DFT results

r2SCAN predicts that Na2ZnPtO4 (P2/m) has an electron effective mass of 0.95 m₀.

r²SCAN+rVV10 gives Ba2SnTe5 (Pnma) an elastic constant C$_{11}$ of 59.2 GPa, an elastic constant C$_{12}$ of 16.6 GPa, an elastic constant C$_{13}$ of 16.4 GPa, an elastic constant C$_{22}$ of 71.4 GPa, an elastic constant C$_{23}$ of 15.9 GPa and an elastic constant C$_{33}$ of 47.6 GPa.

r2SCAN gives Pt$_5$RhTi$_6$ (C2/m, #12) a shear modulus of 93.0 GPa, a Young's modulus of 243 GPa, a Poisson's ratio ν of 0.31, a mass per unit volume of 12.4 g cm⁻³, a bulk modulus of elasticity of 209 GPa and a Ranganathan–Ostoja-Starzewski anisotropy index of 0.83.

r2SCAN predicts that CuRu$_3$Zr$_4$ (Pmmm, #47) has a width of the hyperbolic region of 0.00 eV and an average interband contribution to Im(ε) in the 800–2500 nm range of 34.

r2SCAN gives PdIr$_5$ (Cmmm, #65) a calculated energy band gap of 0.0 eV.

r2SCAN predicts that Ir$_3$WTi$_4$ (I4/mmm, #139) has a formation energy of -0.8 eV/atom.

r²SCAN+U gives ZnNiAs2O7 (P21/c) a Zn 3d orbital occupancy per atom of 9.9, a centroid of the occupied Zn 3d PDOS (E$_{VBM}$ = 0) of -4.04 eV, a Ni 3d orbital occupancy per atom of 8.2, a centroid of the occupied Ni 3d PDOS (E$_{VBM}$ = 0) of -2.39 eV, an As 4s orbital occupancy per atom of 0.5 and a centroid of the occupied As 4s PDOS (E$_{VBM}$ = 0) of -9.19 eV.

r2SCAN gives AuCuPdMg$_3$Y$_3$ (P$\bar{6}$, #174) an avg. Bader vol. (Y) of 17.5 Å^3, an avg. Bader vol. (Mg) of 8.7 Å^3, an avg. Bader vol. (Pd) of 38.2 Å^3, an avg. Bader vol. (Cu) of 39.8 Å^3 and an avg. Bader vol. (Au) of 40.1 Å^3.

r2SCAN predicts that Ce$_3$PN$_5$ (I4/mcm, #140) has a magnetization of 0.19 T.

r²SCAN+rVV10 gives YAgCs$_2$Br$_6$ (Fm$\bar{3}$m, #225) a calculated energy band gap of 3.9 eV.

r2SCAN predicts that tetragonal SmCo9Si2 (I4_1/amd, #141) has a d$_{NN}$(Co–Co) of 2.33 Å, a nearest-neighbour bond length d(Co–Si) of 2.35 Å and a nearest-neighbour bond length d(Sm–Co) of 3.05 Å.

r2SCAN gives MoNiB (Pnma) a shear modulus of 164 GPa, a Young's modulus of 418 GPa, a Poisson's ratio ν of 0.28, a mass per unit volume of 8.98 g cm⁻³, a bulk modulus of elasticity of 310 GPa and a Ranganathan–Ostoja-Starzewski anisotropy index of 0.26.

r2SCAN gives IrMgF$_6$ (P312, #149) a highest spin moment in any atom-centred sphere of 0.51 μ_B.

r2SCAN gives NiYbB$_4$ (Pbam, #55) a formation energy of -0.5 eV/atom.

r2SCAN predicts that Rh$_9$MnMg$_2$ (P4/mmm, #123) has a Mn-3d N(E$_F$) per eV per Mn atom of 0.59 and a Rh-4d N(E$_F$) per eV per Rh atom of 1.12.

r2SCAN gives Ag$_2$Pd$_9$Mn (P4/mmm, #123) a magnetization of 0.40 T and a spin polarization P at the Fermi energy of -28 %.